monoclinic HfO2, Ta_{Hf}-C_{O} pair, charge -1, on the O site with 4 Hf at 2.14 to 2.25 Å, atom: C with 1 Ta at 1.96 Å and 3 Hf at 2.17 to 2.22 Å, part of the defect by r²SCAN -> Bader charge of C (ground state) -1.72 e
cubic diamond (C), Si_{C}-B_{C} pair, q = 0, S = 1/2, approximately C_3v symmetry by PBEsol on HSE06 geometries -> net spin on all the B atoms 0.26 electrons, net spin on all the C atoms 0.58 electrons, net spin on all the Si atoms 0.16 electrons
bare (0001) surface of α-Al2O3, C atom (bonded to 3 H and C; one of 2 alike) of intact adsorbed HNEt2, adsorbate coverage of 0.73 per nm² by PBEsol ΔSCF on r2SCAN+rVV10 geometries -> core-level C 1s binding energy (from the vacuum level of the adsorbate-free surface, calibrated to one measured line) 290.21 eV
low quartz (SiO2), Cu_{i}-Hf_{Si} pair, charge 0, spin 1/2, about C1 symmetry, nucleus: Cu with 2 O at 2.14 to 2.17 Å and 1 Hf at 2.61 Å, part of the defect and with the most spin by PBEsol on HSE06 geometries (remark: not checked against measurements; this charge is never the stable one) -> quadrupole coupling eQVzz/h of ⁶³Cu 9.66 MHz
monoclinic ZrO2, Os_{Zr} center, charge -1, spin 1/2, about C1 symmetry, nucleus: Zr with 7 O at 2.04 to 2.29 Å, 3.34 Å from the atom with the most spin by r2SCAN on HSE06 geometries (remark: hardly checked against measurements for such a metal; the isotropic part lacks core polarization; in a test radical the isotropic part was over 25% off the all-electron value) -> axial ⁹¹Zr hyperfine coupling b (A∥ = a + 2b) -0.69 MHz
polar orthorhombic (Pca21) HfO2 with S on 1.56% of the anion sites, stress-free, Hf32O63S cell by PBEsol (remark: not checked against measurements) -> Hill bulk modulus 215 GPa, Hill shear modulus 110 GPa
homoepitaxial Ir adatom on fcc Ir(210), unreconstructed by RPBE + transition-state theory with r2SCAN vibrations (remark: the same calculation in r2SCAN missed its lab check; this ideal face wouldn't be stable in equilibrium) -> log10 of the defect's own diffusion coefficient in cm²/s at 300 °C (across [001]) -15.3
otherwise H-terminated Si(110), band of the bend of SiH bonded to three Si (4 modes per cell) at the reacting site after the step Br* + H* → HBr(g) (at two bonded surface atoms (Ge-Br and Ge-H)), lateral cell size 1.3 nm² by r2SCAN+rVV10 (remark: not checked against measurements; the product may have lower forms) -> infrared intensity (per cell, field normal to the surface) 1.8 km/mol
cubic TiC [Fm-3m, no. 225], F_{i} center, most stable configuration, F on the site of a displaced C atom, 6 Ti and 1 C neighboring F, host C left off lattice positions by r²SCAN -> Bader charge of F -0.86 e, Bader volume of F 9.7 Å³
gaseous Te(OH)(OiPr), name: hydroxo(isopropoxo)tellurium by G0W0@ωB97X-D3(BJ)//ωB97X-D3(BJ) (remark: not checked against measurements) -> binding energy of occupied level 14 (counted from the highest, with levels of like energy grouped) 19.1 eV, binding energy of occupied level 15 (counted from the highest, with levels of like energy grouped) 20.3 eV, binding energy of occupied level 16 (counted from the highest, with levels of like energy grouped) 22.5 eV, binding energy of occupied level 17 (counted from the highest, with levels of like energy grouped) 24.6 eV, binding energy of occupied level 18 (counted from the highest, with levels of like energy grouped) 30.8 eV
antipolar Pbca polymorph of ZrO2 containing 6.25% lanthanum in its cation sublattice and 3.12% chlorine in its anion sublattice, σ = 0, single SQS configuration, Zr30La2O62Cl2 by PBEsol (remark: not checked against measurements) -> shortest edge of the pseudocubic cell 5.084 Å, middle edge of the pseudocubic cell 5.137 Å, longest edge of the pseudocubic cell 5.311 Å
heavily doped InAs (F-43m) with 1.56% substitution of In by Sc ([Sc] = 2.8×10²⁰ cm⁻³), ordered neutral dopants, r2SCAN+rVV10 lattice parameters of the pristine host, spin-orbit coupling neglected by r²SCAN (remark: not checked against measurements) -> mean energy of the Sc d level in the conduction band (above the valence band edge) 1.90 eV, bottom of the Sc d level in the conduction band (above the valence band edge) 1.72 eV, top of the Sc d level in the conduction band (above the valence band edge) 2.36 eV, filling of the Sc d level in the conduction band 0.0 %, share on Sc of the Sc d level in the conduction band 47 %
Ni(tmeda)Cl2* + AlH3* → Ni(tmeda)Cl* + AlH3Cl* on Al-terminated NiAl(100), tmeda: tetramethylethylenediamine by r2SCAN+rVV10//rev-vdW-DF2 (remark: this method puts whole depositions too far uphill) -> reaction energy (each species adsorbed separately) -0.13 eV
Hf on Si's site near the interface of monoclinic HfO2(001) on amorphous SiO2, 1.6 Å into the amorphous SiO2 from interface 2, at a site bonded to 4 O, Fermi level at the VBM of monoclinic HfO2, against hcp Hf and Si by r²SCAN (remark: one site in one model; not checked against measurements) -> formation energy (charge 0) -0.14 eV
added Mo atom in a-MgSiO3, net charge +4, Fermi energy at midgap, cell average over ground-state sites by r²SCAN (remark: not checked against measurements; a learned potential made the glass) -> solution energy (against bulk Mo) 4.74 eV, solution energy (against a free Mo atom) -0.87 eV
Lu-doped polar orthorhombic HfO2 (Pca2₁) with Lu on 6.25% of cation sites and charge-compensating vacancies on 1.56% of O sites, single-domain (111) epitaxial film at +2% in-plane biaxial strain, single Hf30Lu2O63 SQS, 1 ∥ long axis, 3 ∥ polarization defined relative to the fluorite phase by r²SCAN (remark: not checked against measurements) -> elastic constant C11 268 GPa, elastic constant C22 375 GPa, elastic constant C33 378 GPa, elastic constant C23 110 GPa, elastic constant C13 66 GPa, elastic constant C12 95 GPa